tetragonal Ru2NbSn intermetallic [#139] by r2SCAN -> total magnetic moment per atom 0.00 μB per atom